DFT results

Task: estimate the PBEsol on r2SCAN+rVV10 geometries result for FE Hf0.5Zr0.5O2(111) (Pca2_1) between (111)-oriented iridium plates with no voltage across them (6 cation planes thick, ordered alloy, fcc Ir strained to fit the film, abrupt single-domain model, polarization counted from cubic fluorite, with 1/2 O added and 1/2 H added for each outermost cation at its top interface, at the top electrode) (remark: the same calculation in r2SCAN+rVV10 missed its lab check; includes any change in the interface's bonding).
Answer: ΔφBn on switching P from pointing toward the electrode to pointing away from it -0.31 eV

Task: estimate the RPBE//rev-vdW-DF2 result for the reaction MoOCl4* → MoCl4* + O* on Mo(321) precovered with 16.2 B per nm² (1.11 nm² cell) (remark: the search may have missed a lower arrangement of the layer; the barrier may be far too high, as the top wasn't joined to the reactant; no saddle, as the path falls straight to the products).
Answer: E_max of the proposed path vs. gas-phase reactant -1.14 eV

Q: What does HSE06 give for W on Hf's site next to interstitial H in monoclinic HfO2 (P21/c) (charge 0, spin 1/2, about C1 symmetry, nucleus: Hf with 7 O at 2.04 to 2.26 Å, 3.34 Å from the atom with the most spin) (remark: hardly checked against measurements for such a metal; the isotropic part lacks core polarization)?
A: The isotropic hyperfine coupling constant of ¹⁷⁷Hf is 9.27 MHz and the ¹⁷⁷Hf dipolar HFC A_dip (A∥ = A_iso + 2A_dip) is -0.29 MHz.

Task: estimate the r2SCAN+rVV10 result for silicon-doped, cation-deficient Al0.75Sc0.25N, hexagonal BN-like polymorph with planarity enforced, 6.25% dopant and 2.08% compensating vacancies on cation sites (clamped to the wurtzite phase's (0001) plane at 0% biaxial strain, one quasi-random Al32Sc12Si3N48 cell).
Answer: average effective coordination number of N 3.4 and mean bond distance of N to its bonded neighbours 1.869 Å